Calculated properties

* rhombohedral Sc$_4$Ni$_2$PdAg (space group R-3m): r2SCAN lightness (L*) 71, CIE 1976 a* coordinate -1, colour coordinate b* 8, C* 8
* hexagonal YMg$_4$Au (space group P-62m): r2SCAN DOS(E$_F$) 0.60 per eV per atom